[PBEsol on HSE06 geometries] hafnium zirconate [Pc], complex of a tantalum substitutional on hafnium and a magnesium substitutional on hafnium, polar orthorhombic phase, Hf and Zr in alternate (001) planes, charge -2, spin 1/2, about C1 symmetry, nucleus: O with 1 Ta at 2.05 Å, 1 Zr at 2.13 Å and 1 Hf at 2.16 Å, 2.05 Å from the atom with the most spin: ¹⁷O hyperfine coupling (A_xx + A_yy + A_zz)/3 = 4.11 MHz, ¹⁷O anisotropic hfi parameter (A∥ − a)/2 = -2.43 MHz, ¹⁷O quadrupole coupling constant = 2.21 MHz, Voronoi spin population of the atom = 0.035 electrons
[DD-PBE0 on HSE06 geometries] α-aluminum(III) oxide [R-3c], silver substitutional on aluminum, charge +1, spin 1/2, about C1 symmetry, nucleus: O with 3 Al at 1.87 to 1.99 Å and 1 Ag at 1.97 Å, 1.97 Å from the atom with the most spin, mean of 2 alike: ¹⁷O hyperfine coupling (A_xx + A_yy + A_zz)/3 = -15.6 MHz, ¹⁷O anisotropic hfi parameter (A∥ − a)/2 = -8.80 MHz, ¹⁷O quadrupole coupling constant = -7.12 MHz, Voronoi spin population of the atom = 0.045 electrons
[PBEsol on HSE06 geometries] monoclinic hafnium(IV) oxide, complex of an oxygen vacancy defect and a tungsten substitutional on hafnium, charge +2, spin 1, on the O site with 3 Hf at a mean 2.08 Å, about C1 symmetry, nucleus: O with 1 W at 2.17 Å and 3 Hf at 2.17 to 2.23 Å, 2.17 Å from the atom with the most spin: ¹⁷O hyperfine coupling (A_xx + A_yy + A_zz)/3 = -4.05 MHz, ¹⁷O anisotropic hfi parameter (A∥ − a)/2 = -2.06 MHz, ¹⁷O quadrupole coupling constant = -1.35 MHz, Voronoi spin population of the atom = 0.052 electrons